Within DFT (PBEsol), rock-salt scandium monosulphide (Fm-3m, no. 225) ((110) biaxial strain, ε = +0.75%) is found to have a lowest optical phonon at the zone centre (negative if imaginary) of 309.4 cm⁻¹. Within PET-OMat-S (machine-learned potential), monoclinic H2PbRu2As2O10 (C2/m, no. 12) (remark: not the ground state) is found to have a lowest optical phonon at the zone centre (negative if imaginary) of 42.29 cm⁻¹. trigonal TaNbC (P3m1, no. 156) was studied in PET-OMAD-S (machine-learned potential), where its lowest optical phonon at the zone centre (negative if imaginary) equals 140.9 cm⁻¹. Within DFT-LDA, InGaPAs (Pmm2) (+0.75% biaxial strain in the (001) plane) is found to have a lowest optical phonon at the zone centre (negative if imaginary) of 65.11 cm⁻¹. Within EAM (force field), hexagonal Co3Pd (P-6m2, no. 187) is found to have a lowest optical phonon at the zone centre (negative if imaginary) of 77.45 cm⁻¹. TiNiSi (F-43m) was studied in rev-vdW-DF2, where its lowest optical phonon at the zone centre (negative if imaginary) equals 294.5 cm⁻¹. rhombohedral CuNbO3 (R3c, no. 161) was studied in MACE-MPA-0+D3(BJ) (machine-learned potential), where its lowest optical phonon at the zone centre (negative if imaginary) equals -33.55 cm⁻¹. CdI2-type hafnium(IV) sulfide (sheared by +2.25% between the [1-100] and [0001] axes) was studied in PBE+D3(BJ), where its lowest optical phonon at the zone centre (negative if imaginary) equals 150.8 cm⁻¹, its mean electronic relative permittivity equals 9.039 and its long-wavelength refractive index (mean over directions) equals 3.006. Experiment gives unstrained HfS2 (CdI2 type, P-3m1) an electronic permittivity of 6.2 (in the basal plane, 298 K, infrared reflectance). Experiment gives unstrained HfS2 (P-3m1) a refractive index of 2.49. Mn2TeSe (P3m1) was studied in MACE-MPA-0 (machine-learned potential), where its lowest optical phonon at the zone centre (negative if imaginary) equals 29.22 cm⁻¹. Within PET-OMAD-S (machine-learned potential), monoclinic TiPtPd2Si4 (Pm, no. 6) is found to have a lowest optical phonon at the zone centre (negative if imaginary) of 93.72 cm⁻¹. Within SevenNet-0 (machine-learned potential), tetragonal IrCuAl2 (P4/mmm, no. 123) is found to have a lowest optical phonon at the zone centre (negative if imaginary) of 17.82 cm⁻¹. Within DFT (PBEsol), rhombohedral ordered Mg0.5Zn0.5O (R-3m, no. 166) (ε_[11-20] = +0.5%, uniaxial) is found to have a lowest optical phonon at the zone centre (negative if imaginary) of 109.5 cm⁻¹, a mean electronic relative permittivity of 4.114 and a long-wavelength refractive index (mean over directions) of 2.028.